DFT results

Formula & Symmetry & Functional & V/N [Å³/atom] \\
\hline
ScFe₂Al₄ & I4/mmm, tetragonal & r2SCAN & 15 \\